First-principles data

compound & space group & theory & result \\
\hline
C35H24Cu2N2O14 & P-1 & HSE & calculated direct band gap 3.98 eV \\
BaMg2Ag & Cmcm & r²SCAN & interband part of Im ε(ω) at a photon energy of 3 eV 5.0; interband part of Im ε(ω) at a photon energy of 5 eV 2.2 \\
CsTl2UCl6 & R3 & HSE & maximum absolute site-projected moment within U spheres 2.72 μB \\
Au5In3 & Cmcm & r²SCAN & formation enthalpy -0.18 eV atom⁻¹ \\